First-principles data

## Pb₄Zr₃TiO₁₂ [No. 6]
HSE06 results
calculated band gap with spin-orbit coupling: 3.65 eV
density: 7.88 g/cm³
energy above competing phases: 39 meV/atom

## HfFeCo₄ [No. 216]
r2SCAN results
density: 10.34 g/cm³
energy above competing phases: 63 meV/atom
cohesive energy: 5.16 eV/atom
states at Fermi level: 0.64 per eV per atom

## Cd₂TeS [No. 122]
r2SCAN results
electronic permittivity by r2SCAN: 6.61

## stannite Cu₂ZnGeS₄
r²SCAN+rVV10 results
density: 4.46 g/cm³
energy above competing phases: -2 meV/atom
cohesive energy: 3.84 eV/atom
experiment: density = 4.354 g/cm³ (stannite, 300 K, X-ray)